V4C (I41/amd) by PET-OMAD-S (machine-learned potential) -> elastic modulus C44 90.47 GPa, Voigt-Reuss-Hill Poisson ratio ν_VRH 0.321, aggregate compressional wave velocity V_P 7.539 km/s, polycrystalline transverse sound velocity 3.872 km/s, Debye temperature from elastic constants 572.2 K
hexagonal Co5Mg (P-62m) by HSE06 -> DOS near E_F (about ±0.2 eV) 0.364 states/eV per atom, spin polarization near E_F -42.01 %, largest local spin magnetic moment μ_spin 2.060 Bohr magnetons
hexagonal KBrF2 (P63/mmc) by PET-MAD-S 1.6 (machine-learned potential) (remark: without LO-TO splitting) -> highest optical phonon frequency at Γ 490 1/cm
tetragonal LiCd9 (P4/mmm) by MACE-MPA-0 (machine-learned potential) (remark: without LO-TO splitting) -> highest optical phonon frequency at Γ 293 1/cm
CdHgSeTe (R3m), +3% biaxial strain in the (0001) plane, other dimensions held by Stillinger-Weber (force field) -> energy relative to the unstrained structure 18.17 meV atom⁻¹, average in-plane stress (tensile positive) 2.988 GPa
rhombohedral Mg3BeSTe3 (R3m) by r2SCAN -> E_f -0.99 eV per atom
tetragonal ThHfI8 (I-4m2) by CAM-B3LYP+SOC -> lowest optical phonon frequency at Γ (imaginary shown as negative) -42.34 1/cm
monoclinic CdCa4SrS6 (C2/m) by HISS+SOC -> calculated VBM–CBM gap 4.19 eV
tetragonal TiKF2Cl2 (P4/mmm) by LDA -> net magnetic moment μ 0.17 μB/atom
Ta5NbC3 (Cm) by LDA -> DOS near E_F (about ±0.4 eV) 0.412 states/eV per atom
monoclinic Mo3S3Se2Te (Cm) by optB88-vdW (remark: doubtful: it includes the strain energy of another functional's geometry) -> E_f -0.77 eV per atom
monoclinic ZnCaBaCs2Se4 (Cm) by HSE06 -> calculated direct band gap 2.586 eV